Calculated properties

ZnLiPS4 (space group I-4), neutral Zn-on-P antisite defect (Zn_P), 35 atoms per supercell, pure elements as reference | MACE-MPA-0 (machine-learned potential) | formation enthalpy 2.5 eV